Relaxed structures from a DFT study of these cases:
- bulk polar (Pca21) ZrO2; stress-free
- bulk bcc W; stress-free
- a shorted capacitor of polar (Pca21) ZrO2 (001) between W(110) electrodes; 8 cation planes thick, bcc W strained to fit the film, abrupt single-domain model

They can include metastable forms, forms that only their symmetry keeps from distorting, and reference structures, such as a clean host or a free molecule. Many lattices were held, and may come from another functional. Learned potentials proposed many of the starting structures, and made any amorphous part.

A periodic stack of film and electrode (93 O, 55 W and 48 Zr atoms), relaxed in r2SCAN+rVV10 with its third lattice vector free:
196
Lattice="5.2694 0 0 0 15.1772 0 -2.6451 -3.043 31.6942" pbc="T T T"
O 3.365 6.062 0.646
O 3.456 0.993 0.736
O 0.816 1.535 0.743
O 0.726 6.626 0.705
O 0.8 11.652 0.747
O 3.409 11.129 0.826
O 4.006 3.595 1.091
O 1.355 4.038 1.061
O 3.961 8.634 1.16
O 1.331 9.084 1.197
O 4.053 13.702 1.178
O 1.435 14.125 1.164
Zr 0.096 2.606 2.433
Zr 2.715 5.012 2.411
Zr 2.767 -0.061 2.472
Zr 0.089 7.683 2.469
Zr 2.727 10.037 2.503
Zr 0.131 12.687 2.472
O 4.523 0.949 3.229
O 1.877 1.612 3.204
O 4.484 5.997 3.181
O 1.853 6.659 3.216
O 4.514 11.04 3.258
O 1.878 11.705 3.262
O 3.766 3.636 3.674
O 1.135 3.983 3.666
O 3.786 8.667 3.737
O 3.796 13.739 3.727
O 1.161 14.09 3.718
O 1.147 9.026 3.753
Zr -0.201 -0.088 5.013
Zr 2.428 2.615 4.988
Zr -0.216 4.984 4.979
Zr 2.413 7.676 5.027
Zr -0.213 10.042 5.045
Zr 2.433 12.739 5.027
O 3.293 0.924 5.723
O 0.661 1.62 5.721
O 3.297 5.988 5.738
O 0.656 6.663 5.757
O 3.29 11.034 5.76
O 0.659 11.734 5.754
O 4.011 3.616 6.246
O 1.374 3.995 6.241
O 3.999 8.658 6.296
O 1.369 9.04 6.307
O 4.009 13.726 6.278
O 1.371 14.11 6.273
Zr 2.753 -0.078 7.547
Zr 0.115 2.616 7.53
Zr 2.74 4.982 7.538
Zr 0.116 7.684 7.575
Zr 2.756 10.039 7.579
Zr 0.117 12.731 7.564
O 4.528 0.915 8.243
O 1.896 1.637 8.237
O 4.502 5.997 8.3
O 1.871 6.662 8.321
O 4.536 11.017 8.271
O 1.9 11.748 8.259
O 3.801 3.621 8.803
O 1.164 3.995 8.799
O 3.813 8.66 8.849
O 3.81 13.724 8.814
O 1.178 14.115 8.811
O 1.176 9.042 8.862
Zr -0.216 -0.086 10.08
Zr 2.425 2.615 10.07
Zr -0.2 4.987 10.083
Zr 2.433 7.692 10.127
Zr -0.215 10.041 10.125
Zr 2.421 12.737 10.095
O 0.624 1.657 10.733
O 0.623 11.773 10.743
O 3.268 0.907 10.762
O 3.257 10.997 10.773
O 3.32 6.008 10.875
O 0.687 6.651 10.903
O 1.348 -1.05 11.345
O 4.004 3.632 11.348
O 3.985 13.717 11.344
O 1.378 3.998 11.351
O 4.008 8.65 11.404
O 1.374 9.043 11.425
Zr 2.756 -0.099 12.62
Zr 0.109 2.601 12.582
Zr 2.745 4.978 12.632
Zr 0.118 12.734 12.616
Zr 0.145 7.697 12.677
Zr 2.788 10.065 12.671
O -0.714 0.875 13.229
O 1.903 1.663 13.228
O -0.655 10.94 13.216
O 1.945 11.817 13.191
O -0.769 6.013 13.487
O 1.881 6.643 13.506
O 1.185 -1.038 13.878
O 3.822 3.599 13.897
O 1.184 3.987 13.898
O 3.827 13.679 13.869
O 3.877 8.626 13.962
O 1.233 9.049 13.998
Zr -0.263 -0.09 15.138
Zr 2.334 2.509 15.134
Zr -0.224 4.886 15.144
Zr 2.363 12.777 15.13
Zr 2.45 7.773 15.239
Zr -0.248 10.081 15.208
O 3.146 0.764 15.603
O 3.157 10.953 15.556
O 0.568 11.832 15.6
O 0.534 1.643 15.798
O 1.158 6.366 16.183
O 3.798 6.269 16.272
O -1.359 -1.536 16.422
O 1.208 -0.993 16.444
O 3.766 3.691 16.383
O 1.21 3.873 16.472
O 3.872 8.757 16.544
O 1.218 8.964 16.562
Zr 2.518 5.075 17.533
Zr -0.069 7.451 17.496
Zr 2.689 10.195 17.632
Zr 0.096 12.771 17.649
Zr 2.761 -0.347 17.71
Zr -0.128 2.785 17.694
O -0.606 10.869 17.936
O 2.066 12.134 17.896
O -1.279 1.182 18.011
W -1.351 1.26 20.036
W 0.566 5.403 19.994
W 2.887 6.797 20.049
W -0.498 10.842 20.018
W 1.996 12.333 20.01
W 3.499 4.026 20.09
W -0.939 -1.492 20.181
W 1.415 -0.125 20.187
W 1.161 2.627 20.166
W 0.027 8.129 20.233
W 2.417 9.506 20.273
W 2.923 -0.824 22.3
W 0.068 0.574 22.318
W 2.468 1.951 22.303
W -0.401 3.327 22.254
W 1.987 4.719 22.26
W -0.9 6.068 22.285
W 1.487 7.439 22.307
W -1.388 8.848 22.335
W 0.998 10.257 22.326
W 3.403 11.604 22.3
W 0.534 12.944 22.291
W 0.558 5.379 24.449
W -0.919 -1.507 24.492
W 1.489 -0.133 24.493
W -1.362 1.253 24.481
W 1.043 2.63 24.482
W -1.83 4.003 24.462
W 2.954 6.77 24.475
W 0.058 8.156 24.511
W 2.436 9.527 24.524
W -0.439 10.914 24.521
W 1.957 12.288 24.517
W 2.034 4.679 26.644
W 0.487 -2.193 26.704
W 2.927 -0.805 26.685
W 0.062 0.556 26.704
W 2.471 1.931 26.704
W -0.389 3.309 26.651
W -0.865 6.061 26.658
W 1.496 7.445 26.683
W -1.919 11.588 26.719
W -1.38 8.857 26.755
W 0.981 10.188 26.777
W 0.598 5.261 28.729
W 1.059 2.691 28.819
W -2.205 6.774 28.761
W 1.793 12.359 28.806
W -1.123 -1.485 28.883
W 1.45 -0.243 28.919
W -1.279 1.382 28.867
W -1.868 3.986 28.901
W -0.538 10.987 28.876
W 0.235 7.971 28.953
W 2.488 9.317 28.964
O -1.993 0.072 30.257
O 0.603 1.175 30.283
O -2.044 5.497 30.431
O 0.933 11.268 30.38
O 0.521 6.388 30.469
O -1.809 10.392 30.476
Zr -0.208 -0.477 31.638
Zr 2.378 1.998 31.606
Zr -0.281 4.699 31.61
Zr -0.133 9.671 31.638
Zr 2.358 7.036 31.669
Zr 2.502 12.024 31.679

A periodic stack of film and electrode (93 O, 55 W and 48 Zr atoms), relaxed in r2SCAN+rVV10 with its third lattice vector free:
196
Lattice="5.2694 0 0 0 15.1772 0 0.4073 3.2375 31.6874" pbc="T T T"
Zr 5.056 0.073 0.009
Zr 2.399 7.722 0.002
Zr 2.433 12.696 0.032
O 0.681 11.762 0.585
O 3.356 1.004 0.699
O 0.761 1.677 0.717
O 3.372 6.054 0.684
O 0.744 6.674 0.778
O 3.393 11.097 0.771
O 1.38 4.09 1.105
O 3.981 13.749 1.077
O 1.346 14.186 1.078
O 4.028 3.625 1.173
O 3.978 8.64 1.211
O 1.337 9.162 1.196
Zr 0.079 12.754 2.433
Zr 0.119 2.667 2.5
Zr 2.762 5.051 2.474
Zr 0.126 7.723 2.528
Zr 2.761 10.061 2.525
Zr 2.723 15.148 2.458
O 1.875 11.793 3.126
O 4.514 0.962 3.166
O 1.888 1.659 3.197
O 4.529 6.015 3.2
O 1.912 6.737 3.214
O 4.532 11.078 3.212
O 3.809 3.655 3.729
O 1.183 4.046 3.711
O 3.789 13.767 3.671
O 1.145 14.14 3.671
O 3.831 8.701 3.767
O 1.193 9.101 3.761
Zr 2.431 2.666 5.028
Zr 5.063 5.017 5.035
Zr 2.42 12.773 4.99
Zr 5.061 15.142 4.998
Zr 2.433 7.717 5.061
Zr 5.063 10.074 5.055
O 3.286 0.947 5.686
O 0.646 1.677 5.692
O 3.291 5.999 5.721
O 0.646 6.737 5.71
O 3.27 11.059 5.687
O 0.653 11.798 5.687
O 3.999 13.754 6.237
O 1.368 14.161 6.238
O 3.999 3.634 6.283
O 1.364 4.042 6.278
O 3.995 8.698 6.301
O 1.359 9.099 6.297
Zr 0.122 12.784 7.542
Zr 2.757 15.136 7.542
Zr 0.13 2.66 7.569
Zr 2.765 5.009 7.579
Zr 0.123 7.713 7.582
Zr 2.757 10.075 7.575
O 4.544 0.934 8.209
O 1.912 1.682 8.22
O 4.547 5.985 8.238
O 1.916 6.741 8.225
O 4.548 11.053 8.207
O 1.906 11.805 8.21
O 3.834 3.626 8.831
O 1.199 4.041 8.834
O 3.828 8.694 8.828
O 1.195 9.099 8.826
O 3.825 13.755 8.792
O 1.189 14.164 8.791
Zr 2.424 2.665 10.114
Zr 5.058 5.004 10.12
Zr 2.425 7.712 10.108
Zr 5.058 10.07 10.097
Zr 2.425 12.782 10.077
Zr 5.061 15.14 10.083
O 0.631 1.695 10.746
O 3.263 5.972 10.75
O 0.625 6.751 10.734
O 3.263 11.045 10.731
O 0.63 11.812 10.724
O 3.266 16.101 10.73
O 3.984 13.753 11.337
O 1.354 14.165 11.333
O 3.983 3.62 11.379
O 1.348 4.046 11.392
O 3.985 8.688 11.358
O 1.346 9.101 11.357
Zr 5.391 7.705 12.632
Zr 2.758 10.061 12.62
Zr 5.388 12.778 12.597
Zr 2.758 15.14 12.617
Zr 5.407 2.662 12.656
Zr 2.774 5.016 12.657
O 1.947 1.72 13.247
O 4.587 5.937 13.232
O 1.944 6.784 13.217
O 4.551 11.035 13.236
O 1.907 11.81 13.23
O 4.58 16.068 13.221
O 3.865 3.607 13.93
O 3.829 8.673 13.892
O 1.194 9.115 13.896
O 3.837 13.731 13.89
O 1.204 14.159 13.865
O 1.23 4.064 13.967
Zr 2.377 7.757 15.149
Zr 5.023 10.08 15.145
Zr 2.398 12.722 15.119
Zr 5.048 15.095 15.116
Zr 2.419 2.684 15.191
Zr 5.046 5.014 15.191
O 3.221 5.975 15.65
O 0.598 6.783 15.648
O 0.633 1.698 15.688
O 3.197 10.979 15.705
O 3.293 16.096 15.692
O 0.578 11.803 15.763
O 1.316 14.056 16.408
O 3.907 3.696 16.487
O 3.93 8.658 16.461
O 1.238 9.159 16.477
O 3.899 13.782 16.475
O 1.279 3.986 16.627
Zr 5.243 2.526 17.62
Zr 2.731 5.167 17.619
Zr 2.663 15.128 17.622
Zr 5.387 7.735 17.657
Zr 2.783 9.908 17.716
Zr 5.321 12.839 17.671
O 4.728 5.824 18.006
O 2.081 7.078 17.961
O 0.697 15.832 18.066
O 3.279 17.013 18.12
O 4.094 11.342 18.164
O 1.438 11.42 18.565
W 4.859 5.804 20.06
W 2.086 7.314 20.051
W 0.663 15.531 20.066
W 3.149 16.986 20.122
W 4.41 8.649 20.241
W 1.486 10.014 20.225
W 4.024 11.425 20.208
W 1.279 12.807 20.219
W 3.604 14.178 20.242
W 5.469 3.157 20.394
W 2.543 4.512 20.38
W 1.62 2.405 22.424
W 4.01 3.836 22.437
W 1.134 5.253 22.419
W 3.528 6.592 22.394
W 0.648 7.93 22.354
W 3.029 9.327 22.368
W 5.444 10.73 22.377
W 2.572 12.097 22.386
W 4.995 13.502 22.369
W 2.112 14.891 22.361
W 4.5 16.239 22.406
W 5.459 3.138 24.618
W 2.562 4.52 24.617
W 4.961 5.908 24.613
W 2.095 7.277 24.586
W 4.491 8.654 24.58
W 1.607 10.022 24.563
W 4.011 11.414 24.567
W 1.146 12.812 24.553
W 3.528 14.175 24.565
W 0.657 15.544 24.586
W 3.067 16.937 24.595
W 5.468 10.732 26.738
W 2.583 12.096 26.747
W 4.006 3.831 26.816
W 1.138 5.217 26.837
W 3.524 6.568 26.818
W 0.647 7.957 26.814
W 3.036 9.318 26.762
W 4.965 13.499 26.778
W 2.113 14.891 26.781
W 4.504 16.229 26.792
W 1.62 17.604 26.792
W 3.957 11.332 28.848
W 1.201 12.878 28.812
W 5.448 3.125 28.92
W 4.454 8.726 28.87
W 2.576 4.43 28.962
W 2.061 7.277 29.021
W 1.54 10.054 28.974
W 3.576 14.165 28.974
W 0.668 15.516 29.008
W 3.082 16.858 28.986
W 4.947 5.877 29.063
O 3.889 7.353 30.332
O 1.082 11.639 30.437
O 3.689 12.568 30.482
Zr 5.424 13.275 31.646
Zr 2.861 5.902 31.662
Zr 5.496 8.303 31.683
